compound	symmetry	method	formation energy [eV per atom]	lab value
MgZn4InGaO8	R3m	r2SCAN	-1.92	-
Sr4SiAs4	#218	r²SCAN+rVV10	-1.24	-
LaOI	Imm2	r²SCAN+rVV10	-3.02	-
2H-GaAs	-	r2SCAN	-0.44	GaAs (F-43m): formation enthalpy -71 kJ/mol (298 K)
Nb2MoSe	#129	PBEsol	-0.39	-
GeSi5	#51	r²SCAN+rVV10	0.01	-
LiAuSe	#129	r²SCAN+D4	-0.48	-
Al4SiCN4	#36	HSE06	-1.24	-
CaNiCo2O6	#176	r2SCAN	-1.69	-
NbMoO4	I41md	r²SCANh	-2.47	-
La2AgAuO6	#12	r2SCAN	-1.95	-
Ni(ClO4)2	#205	r²SCAN+U	-0.23	-
RuSi2	#64	r2SCAN	-0.57	RuSi2 (phase not stated): formation enthalpy -16 kcal/mol (298 K)
Sc2Ni2SnTe	#115	r²SCAN+rVV10	-0.88	-
GeH	#164	r²SCAN+rVV10	0.11	-
LiLaPt2O4	#131	r2SCAN	-1.84	-
Th3PaC4	R-3m	r2SCAN	-0.47	-
SnSb	#194	r2SCAN	0.06	-
In2(PCl3)(PF6)2	#146	r²SCAN+rVV10	-2.27	-
CoPtO3	#148	r²SCAN+U	-0.95	-
Al2SiCN2	#36	r2SCAN	-1.15	-
BaPr2Cu2	Cmmm	r²SCAN+rVV10	-0.03	-
CuAlS2	Pna21	r2SCAN	-0.97	-
Mg6Ti3C2O7	#164	r2SCAN	-2.53	-
Na2NiSnO4	C2/m	r²SCAN+U	-1.80	-
Li2Ni6IrH9	#162	r2SCAN	-0.11	-
FeCoAl	#156	r2SCAN	-0.29	-
Ta2NbVIr4Ge4	#121	r2SCAN	-0.67	-
Pb2SiS4	#14	r²SCAN+rVV10	-0.75	-
HgTe	F-43m	r²SCAN+rVV10	-0.17	formation enthalpy -7.6 kcal/mol (298 K)
Ag6Sn9GeP12	#82	r²SCANh	-0.04	-
Tl2GeTe3	#62	HSEsol	-0.23	-